Simulation summary

Q: What does PBE+D3(BJ) give for InB₅N₆ in P-6m2, hexagonal?
A: The crystal density is 3.105 g/cm^3, the mean nearest-neighbour distance is 1.628 angstrom, the unit-cell parameter a is 2.820 angstrom, the c is 19.65 angstrom and the mean distance d_avg of the 3 nearest atoms from the In site is 1.628 angstrom.